Computed values

- tetragonal V2Mn4BeAl in P4/nmm, No. 129: r²SCAN ρ 5.72 g/cm^3, energy relative to the most stable decomposition products 45 meV atom⁻¹, E_coh per atom 3.95 eV atom⁻¹, electronic DOS g(EF) 0.51 per eV per atom
- GdPtGa in P-62m: r²SCAN ρ 11.71 g/cm^3, energy relative to the most stable decomposition products 24 meV atom⁻¹, E_coh per atom 5.30 eV atom⁻¹, electronic DOS g(EF) 0.53 per eV per atom
- orthorhombic Na2GeN2 in Pbcn, No. 60, NM calculation: r2SCAN+rVV10 V/N 13 Å^3/atom
- cubic Cs3AuF4 in Pm-3m, No. 221: r²SCAN ρ 5.76 g/cm^3, energy relative to the most stable decomposition products 312 meV atom⁻¹, E_coh per atom 3.21 eV atom⁻¹